Computed values

We ran HSE06//r²SCAN+rVV10 on initially clean amorphous HfO2 after adsorption of 0.8 HCl/nm² (1.20 nm^2 surface supercell) (remark: one patch of a glass that a learned potential made) and found that its shift of the vacuum level from the unmodified surface (against the potential deep in the slab) is 0.09 eV.